Calculated properties

formula  case  theory  result
[MoO(O₂)₂(OH)]⁻(aq)  roughly pentagonal pyramidal, singlet, ligand bound by 4 O; ligand, in any protonation state: peroxide  B3LYP-D4/C-PCM with no outer waters  shortest Mo–O(ligand) bond length 1.944 Å; longest bond length from Mo to the ligand's O 1.951 Å; bond distance between molybdenum and the oxo oxygen 1.684 Å; molybdenum–hydroxide bond length 1.957 Å
MoO(O₂)₃²⁻ (aq)  roughly pentagonal bipyramidal, singlet, ligand bound by 6 O; ligand, in any protonation state: peroxide  B3LYP-D4/C-PCM with no outer waters  shortest Mo–O(ligand) bond length 1.942 Å; longest bond length from Mo to the ligand's O 2.027 Å; bond distance between molybdenum and the oxo oxygen 1.718 Å
MoO₃(O₂)²⁻ (aq)  roughly trigonal bipyramidal, singlet, ligand bound by 2 O; ligand, in any protonation state: peroxide  B3LYP-D4/C-PCM with no outer waters  shortest Mo–O(ligand) bond length 1.979 Å; longest bond length from Mo to the ligand's O 2.038 Å; shortest bond length from Mo to oxo 1.753 Å; longest bond length from Mo to oxo 1.771 Å